First-principles data

| compound | space group | functional | result |
|---|---|---|---|
| monoclinic La₆IrS₅ | C2/m | r2SCAN+rVV10 | unscreened free-electron (Drude) plasma energy 2.00 eV; lowest of the three principal unscreened plasma energies 1.88 eV; lowest plasmon frequency 11.97 eV; localized surface plasmon resonance quality factor −ε1/ε2 at 633 nm 0.06; total solar absorptance of an opaque surface 56 %; fraction of daylight transmitted by a 10-nm-thick film 73 % |
| orthorhombic BaCaAuSi₃ | Fmmm | DFT (r2SCAN) | per-atom electron population of the occupied Ba(5p) states 6.0; normalized first moment of the occupied Ba 5p projected density of states about EF -13.60 eV; per-atom electron population of the occupied Au(5d) states 9.7; normalized first moment of the occupied Au 5d projected density of states about EF -5.39 eV; per-atom electron population of the occupied Si(3p) states 3.4; normalized first moment of the occupied Si 3p projected density of states about EF -3.21 eV |
| monoclinic Ge₂OF₄ | Cc | r2SCAN+rVV10 | Ge–O nearest-neighbor distance 1.69 Å; Ge–F nearest-neighbor distance 1.71 Å |
| monoclinic K₄BaGe₃O₉ | C2 | DFT (r2SCAN) | Ge–O nearest-neighbor distance 1.71 Å; Ba–O nearest-neighbor distance 2.50 Å; K–O nearest-neighbor distance 2.60 Å |
| BiZnVO5 | P21/c | DFT (r2SCAN) | m* of holes at 10° from the c-axis 2.1 mₑ; mh* along b 4.2 mₑ; effective hole mass along a direction tilted 10° from the normal to the b–c plane 7.9 mₑ |
| orthorhombic Dy₃Cu₄Si₄ | Immm | DFT (r2SCAN) | mean Bader atomic volume of dysprosium 15.8 Å³; mean Bader atomic volume of copper 14.2 Å³; mean Bader atomic volume of silicon 19.6 Å³ |
| tetragonal RuPdPt₂ | P4/mmm | DFT (r2SCAN) | Im ε_inter at ħω = 3 eV 14; Im ε_inter at ħω = 5 eV 4.7 |
| SrAgSb | P63/mmc | r2SCAN+rVV10 shifted to the HSE06 gap | index of refraction at 589 nm for light polarized perpendicular to the c-axis 4.55; refractive index along the c axis at 589 nm 4.31 |